Computed values

Formula & Case & Theory & Remark & E$_{seg}$ (referenced to the film center, negative if favorable) [eV per Al] \\
\hline
M-phase (P21/c) ZrO$_2$ ($\bar{1}$11) film with 6 layers of metal ions and vacuum on both sides & clean surfaces, co-doped with 1 Al_Zr and 1 F_O in a 44 Å² lateral cell, dopants in the second cation layer & PBEsol on r²SCAN+rVV10 geometries & the same calculation in r2SCAN+rVV10 missed its lab check & -0.226 \\